MS2 run on rhombohedral ordered IrSbTe0.25Se0.75 (R3) (remark: doubtful: it includes the strain energy of another functional's geometry) finished: formation energy = -0.45 eV per atom